{"formula": "film of cubic PbS (100) on orthorhombic BaCu2S2 (100)", "xc": "r2SCAN+rVV10", "work of separation [J/m²]": 0.957, "shortest distance across [Å]": 2.25, "interface dipole [eV]": -0.968}
{"formula": "F-43m SiC(110) on Fm-3m SrSe(100), fit 2", "xc": "r2SCAN+rVV10", "work of separation [J/m²]": 1.40, "shortest distance across [Å]": 2.57, "interface dipole [eV]": 2.19}
{"formula": "film of cubic Al (110) on trigonal Ti2O (01-11), coincidence cell 2", "xc": "r2SCAN+rVV10", "work of separation [J/m²]": 2.38, "shortest distance across [Å]": 2.29, "contact potential [eV]": 0.716}
{"formula": "film of cubic MgS (100) on cubic Dy2O3 (110)", "xc": "r2SCAN+rVV10", "work of separation [J/m²]": 0.807, "shortest distance across [Å]": 2.00, "interface dipole [eV]": 1.56}
{"formula": "Al (111)–YOF (0001) interface", "xc": "r2SCAN+rVV10", "remark": "this method failed a lab check: a work of adhesion's change between two substrates", "work of separation [J/m²]": 0.300, "work of adhesion (at most twice the metal's surface energy) [J/m²]": 0.299, "contact angle [degrees]": 135}
{"formula": "film of cubic Mg2Ge (110) on cubic CdSe (110), coincidence cell 2", "xc": "r2SCAN+rVV10", "work of separation [J/m²]": 0.888, "shortest distance across [Å]": 2.52, "interface dipole [eV]": -0.609}
{"formula": "film of hexagonal La (0001) on cubic CdF2 (111)", "xc": "r2SCAN+rVV10", "remark": "this method failed a lab check: work of separation", "work of separation [J/m²]": 2.07}
{"formula": "film of orthorhombic ThS2 (001) on rhombohedral YOF (0001)", "xc": "r2SCAN+rVV10", "work of separation [J/m²]": 0.619, "shortest distance across [Å]": 2.27, "interface dipole [eV]": 1.27}